{"formula": "LiLaSb", "sg": "F-43m", "case": "(111) surface", "xc": "r²SCAN", "specific surface energy [J/m^2]": 0.5}
{"formula": "BaPtZn", "sg": "P4/nmm", "case": "compare: structure", "xc": "BEEF-vdW against the same structure", "E − E_ref in BEEF-vdW (ref: lower-energy structure in the trial report) [meV/atom]": 67}
{"formula": "orthorhombic GdSeCl", "sg": "Pmmn", "xc": "r2SCAN+rVV10", "average volume per atom [Å³ per atom]": 29}
{"formula": "BN: monolayer hexagonal BN with 2 C and 1 Si added, and 1 B and 1 N removed, structure 356298", "xc": "PBEsol", "E − E_initial [eV]": -0.65}